DFT results

At the DFT (PBEsol) level, Li1 Na1 O4 Si1 Sr1 in I4̄, #82 (-3% biaxial strain in the (001) plane) shows a strain-induced change in total energy of 9.372 meV atom⁻¹ and a mean in-plane stress σ∥ (positive = tensile) of -4.038 GPa. According to r2SCAN meta-GGA, Cl1 Cs1 I2 in R3̄m, #166 has a unit cell dimension a of 6.933 Å, a lattice parameter c of 12.98 Å, a crystallographic density Dx of 3.891 g/cc, a mean NN distance of 2.952 Å, a nearest-neighbor distance averaged over Cl atoms of 2.658 Å and a nearest-neighbor distance averaged over I atoms of 2.658 Å. According to PET-OMat-S+D3(BJ) (machine-learned potential), CsRbTe2 in Pmc21 (-2% biaxial strain in the (001) plane) (remark: without LO-TO splitting) has a highest Γ-point phonon frequency of 164 1/cm. According to r2SCAN meta-GGA, Au1 Br1 Cs2 in P4/mmm, #123 (remark: without LO-TO splitting) has a highest Γ-point phonon frequency of 79 1/cm.